crystal & system & method & remark & result \\
\hline
a-SiO$_{2}$ with a surface OH coverage of 4.1 per nm² & reaction O-H* + HfCp(NMe2)3 → O-Hf(C5H5)(NMe2)2* + HNMe2 (HfCp(NMe2)3 = (cyclopentadienyl)tris(dimethylamido)hafnium) at a full inhibitor layer of pivalic acid (bound by tBuCOOH + OH* → C5H9O2* + H2O; 2.8 per nm²), less one molecule per cell,, supercell area of 1.45 nm² & rev-vdW-DF2//r2SCAN+rVV10 & not checked against measurements; an unconfirmed saddle; one patch of a glass that a learned potential made; the slab has a lower form & transition-state energy (relative to the separated reactants) -0.10 eV; activation barrier (from the adsorbed state) 0.82 eV; shift of the transition-state energy by the inhibitor (inhibited less uninhibited surface, each at its best site) 1.36 eV \\
W native oxide, modeled as a-WO$_{3}$ with 4.1 OH/nm² & reaction Mo(C6H6)2 → C12H11Mo* + H* (by C-H scission), supercell area of 1.46 nm² & optB88-vdW//r2SCAN+rVV10 & r2SCAN+rVV10 missed its lab check on barriers; a higher saddle may lie on the way; a lower path may exist; a structure isn't fully relaxed; one patch of a glass that a learned potential made; the path was followed in a higher electronic state & transition-state energy (relative to the separated reactants) 0.10 eV \\
phosphorus-doped oxide (PSG) with 1 P per 8 Si (Si$_{32}$P$_{4}$O$_{74}$ cell) & reaction Si-O + NH3 → Si-NH2 + H-O of one molecule with one Si-O bond, at one 1.63 Å bond picked for a low transition state and for a low product, with the attacked Si bonded to 4 O, and the leaving O to 1 P and 1 Si at an angle of 155° to the bond & rev-vdW-DF2 on r2SCAN+rVV10 geometries & barely checked against measurements; the glass is a bond-switching model; probably about 0.2 eV too low, to judge by coupled cluster on molecules; a higher saddle may lie on the way & transition-state energy (relative to the free gas and the empty glass) 0.43 eV; activation barrier (from the molecule's lowest state beside the bond) 1.09 eV \\
amorphous Al2O3 with 7.2 OH per nm² & reaction Mo(CO)6 → Mo(CO)5* + CO at a full inhibitor layer of ethanol (bound by EtOH + OH* → C2H5O* + H2O; 5.4 per nm²), less one molecule per cell,, 1.11 nm² cell & ωB97M-V//r2SCAN+rVV10 & not checked against measurements; an unconfirmed saddle; one patch of a glass that a learned potential made; the slab has a lower form & transition-state energy (relative to the separated reactants) 2.47 eV; activation barrier (from the adsorbed state) 3.28 eV \\
H/Si(100)-(2×1) at one H per dimer atom & reaction Mo(PhEt)2 → Mo(PhEt)* + PhEt (with further changes of bonds; Mo(PhEt)2 = bis(ethylbenzene)molybdenum), supercell area of 1.18 nm² & optB88-vdW//r2SCAN+rVV10 & r2SCAN+rVV10 missed its lab check on barriers; a lower path may exist; a structure isn't fully relaxed; from a constrained structure, not a true saddle & transition-state energy (relative to the separated reactants) 0.99 eV \\
bare TiN(100) & reaction RuCp2 → C10H9Ru* + H* (by C-H scission, with the H going to the surface's N; RuCp2 = bis(cyclopentadienyl)ruthenium) at a full inhibitor layer of butanal (bound by butanal → C4H7O* + ½ H2; 5.6 per nm²), 1.78 nm² cell & rev-vdW-DF2//r2SCAN+rVV10 & not checked against measurements; a spectator ligand has slipped on or left its metal; an unconfirmed saddle; the inhibitors move aside, over an unknown barrier & transition-state energy (relative to the separated reactants) 3.13 eV; shift of the transition-state energy by the inhibitor (inhibited less uninhibited surface, each at its best site) 2.71 eV \\
non-crystalline Si$_{3}$N$_{4}$ with 4.3 surface NH$_{2}$ and 4.3 surface NH per square nanometer & reaction Mo(MeCp)(CO)2(NO) → Mo(MeCp)(CO)(NO)* + CO (Mo(MeCp)(CO)2(NO) = dicarbonyl(methylcyclopentadienyl)(nitrosyl)molybdenum) at a full inhibitor layer of acetylacetone (enol) (bound by Hacac + NH2* → C5H7O2* + NH3; 3.4 per nm²), less one molecule per cell,, supercell area of 1.16 nm² & rev-vdW-DF2//r2SCAN+rVV10 & not checked against measurements; an unconfirmed saddle; its edge-sharing tetrahedra may be unusually reactive; one patch of a glass that a learned potential made; the slab has a lower form & transition-state energy (relative to the separated reactants) 1.81 eV; activation barrier (from the adsorbed state) 2.54 eV; shift of the transition-state energy by the inhibitor (inhibited less uninhibited surface, each at its best site) 1.28 eV \\
bare Mo(110) surface & reaction Mo(NtBu)2(NMe2)2 → Mo(NtBu)2(NMe2)* + NMe2* (Mo(NtBu)2(NMe2)2 = bis(tert-butylimido)bis(dimethylamido)molybdenum) at a full inhibitor layer of trimethoxy(propyl)silane (bound by Si(nPr)(OMe)3 → SiC5H13O2* + CH2O* + ½ H2; 2.0 per nm²), supercell area of 1.54 nm² & optB88-vdW//r2SCAN+rVV10 & not checked against measurements; the inhibitors move aside, over an unknown barrier & transition-state energy (relative to the separated reactants) 1.65 eV; activation barrier (from the adsorbed state) 2.80 eV; shift of the transition-state energy by the inhibitor (inhibited less uninhibited surface, each at its best site) 5.67 eV \\
hydroxylated ZrO$_{2}$($\bar{1}$11) in the monoclinic phase, with 4.5 bridging OH/nm² & reaction [C5H13O2Si]* + Ru(EtCp)2 → EtCp* + [C5H13O2Si]Ru(EtCp)* (Ru(EtCp)2 = bis(ethylcyclopentadienyl)ruthenium) at a full inhibitor layer of trimethoxy(propyl)silane (bound by Si(nPr)(OMe)3 + H* → SiC5H13O2* + CH4O; 2.3 per nm²), supercell area of 1.33 nm² & ωB97M-V//r2SCAN+rVV10 & not checked against measurements; from a constrained structure, not a true saddle & transition-state energy (relative to the separated reactants) 4.47 eV; activation barrier (from the adsorbed state) 5.24 eV \\
a-HfO$_{2}$ with a surface OH coverage of 6.7 per nm² & reaction O-H* + Hf(OtBu)4 → O-Hf(OtBu)3* + tBuOH (Hf(OtBu)4 = tetrakis(tert-butoxo)hafnium) at a full inhibitor layer of (dimethylamino)trimethylsilane (bound by SiMe3(NMe2) + H* → SiC3H9* + C2H7N; 2.5 per nm²), less one molecule per cell,, supercell area of 1.19 nm² & HSE06-D3(BJ)//r2SCAN+rVV10 & not checked against measurements; one patch of a glass that a learned potential made & transition-state energy (relative to the separated reactants) 0.17 eV; shift of the transition-state energy by the inhibitor (inhibited less uninhibited surface, each at its best site) 2.30 eV; reaction energy (from the separated reactants to the adsorbed products) -0.04 eV; reaction energy (from the separated reactants to the separated products) -0.57 eV \\
bare Cu(111) & reaction RuO4 → RuO3* + O* at a full inhibitor layer of 1-hexyne (bound by BuCCH → C6H9* + ½ H2; 6.1 per nm²), less one molecule per cell,, 1.48 nm² cell & r2SCAN+rVV10 & not checked against measurements; from a constrained structure, not a true saddle & transition-state energy (relative to the separated reactants) -3.36 eV; activation barrier (from the adsorbed state) 0.33 eV; shift of the transition-state energy by the inhibitor (inhibited less uninhibited surface, each at its best site) -0.55 eV \\
Si$_{52}$N$_{56}$H$_{16}$ model of Si-rich a-SiN:H with 13% hydrogen content & reaction Si-Si + H2O → Si-OH + H-Si of one molecule with one Si-Si bond, averaged over 3 representative bonds & PBE0-D3(BJ) on r2SCAN+rVV10 geometries & barely checked against measurements; the glass is a bond-switching model; probably about 0.2 eV too low, to judge by coupled cluster on molecules; many such bonds gave no path; at some sites the attacked bond doesn't fully break & transition-state energy (relative to the free gas and the empty glass) 1.65 eV; activation barrier (from the molecule's lowest state beside the bond) 1.62 eV \\